formula; symmetry; system; theory; result
tetragonal Al2Co2IrRhTi2; #115; -; vdW-DF-cx; net magnetic moment μ 0.2 μ_B/atom
tetragonal Cu8Ru; #139; -; PET-OMat-S (machine-learned potential); "Voigt–Reuss–Hill shear modulus 49.31 GPa; E_VRH 133.7 GPa; elastic stiffness c11 233.5 GPa; elastic stiffness c12 87.84 GPa; elastic stiffness c13 141.6 GPa; elastic stiffness c33 175.8 GPa"
orthorhombic Mg5Zn3; #65; on the lattice of Mg5Au3; optPBE-vdW; density of states within about 0.2 eV of the Fermi energy 0.361 states/eV per atom
orthorhombic FNb2O7Sb; #65; -1.5% biaxial strain in the (001) plane; mBJ; me* 0.90 m₀